With ωB97M-V//r²SCAN+rVV10, we obtain for butanal adsorbed on β-Si3N4(0001) with 6.0 NH2 and 6.0 NH per nm² (coverage 0.67 per nm², reacted: C4H10NO (with NH2 from the surface, on Si)) (remark: not checked against measurements; other products may be lower) a reactive chemisorption energy, gas-phase reference (negative = exothermic) of -1.15 eV.